monoclinic Ba6Bi3P in P21/c, monoclinic was studied in r2SCAN+rVV10, where its linear pressure coefficient of Eg equals 24.9 meV/GPa, its calculated bandgap volume deformation potential αV equals -0.60 eV, its calculated slope of the minimum direct gap vs. ln(V/V0) equals -0.48 eV and its K equals 24.0 GPa.
Ag5In2F12 in C2/m was studied in DFT (r2SCAN), where its linear pressure coefficient of Eg equals -95.2 meV/GPa, its calculated bandgap volume deformation potential αV equals 2.21 eV, its calculated slope of the minimum direct gap vs. ln(V/V0) equals 1.89 eV and its K equals 23.2 GPa.